{"compound": "Sb2CuTe4", "space_group": "P3m1", "method": "r²SCAN+rVV10", "N(E) within ~0.2 eV of E_F [states/eV per atom]": 0.436}
{"compound": "CaRh3Ga2", "space_group": "P6/mmm", "method": "LDA", "N(E) within ~0.2 eV of E_F [states/eV per atom]": 0.511}
{"compound": "HfSTe", "space_group": "Aem2", "method": "LDA", "N(E) within ~0.2 eV of E_F [states/eV per atom]": 0.232}
{"compound": "ScPd2Li", "space_group": "Fm-3m", "system": "on the lattice of ScPd2Pb", "method": "MS2", "N(E) within ~0.2 eV of E_F [states/eV per atom]": 0.517, "average Fermi velocity [10⁵ m/s]": 5.581}
{"compound": "BaPtSi3", "space_group": "I4mm", "method": "AM05", "N(E) within ~0.2 eV of E_F [states/eV per atom]": 0.342}
{"compound": "HfTi2C2", "space_group": "P3m1", "method": "PBEsol", "N(E) within ~0.2 eV of E_F [states/eV per atom]": 0.372}
{"compound": "AuGaSTe", "space_group": "P3m1", "system": "on the lattice of InGaSTe", "method": "HSE06+D3(BJ)", "N(E) within ~0.2 eV of E_F [states/eV per atom]": 0.282}
{"compound": "PdCuAuIn", "space_group": "Pmmm", "method": "LDA", "N(E) within ~0.2 eV of E_F [states/eV per atom]": 0.394, "average Fermi velocity [10⁵ m/s]": 7.263}
{"compound": "Mo4AlGeC2", "space_group": "P-6m2", "system": "+2.4% biaxial strain in the (10-10) plane", "method": "HSEsol", "N(E) within ~0.2 eV of E_F [states/eV per atom]": 0.444, "E_strained − E_unstrained [meV/atom]": 19.58, "⟨σ_∥⟩ (tension positive) [GPa]": 9.642}
{"compound": "InRhCo2C", "space_group": "P4/mmm", "method": "PBEsol", "N(E) within ~0.2 eV of E_F [states/eV per atom]": 0.510}
{"compound": "SrScIr2Ga2", "space_group": "P-3m1", "method": "rev-vdW-DF2", "N(E) within ~0.2 eV of E_F [states/eV per atom]": 0.336}
{"compound": "CsCl-type YbIn", "method": "rVV10", "N(E) within ~0.2 eV of E_F [states/eV per atom]": 2.123, "average Fermi velocity [10⁵ m/s]": 1.946}
{"compound": "MgY2Ni4Si3", "space_group": "P-4m2", "system": "+1% biaxial strain in the (110) plane", "method": "PBEsol", "N(E) within ~0.2 eV of E_F [states/eV per atom]": 0.671, "E_strained − E_unstrained [meV/atom]": 1.842, "⟨σ_∥⟩ (tension positive) [GPa]": 1.942}
{"compound": "HfPo", "space_group": "F-43m", "method": "PBEsol+SOC", "N(E) within ~0.2 eV of E_F [states/eV per atom]": 1.631, "energy relative to the NiAs-type phase [meV/atom]": 908.5}
{"compound": "V4AuAlB2", "space_group": "P-6m2", "method": "TPSS", "N(E) within ~0.2 eV of E_F [states/eV per atom]": 0.470}
{"compound": "Mn2B", "space_group": "I4/mcm", "system": "at 4 GPa", "method": "TASK", "N(E) within ~0.2 eV of E_F [states/eV per atom]": 0.741}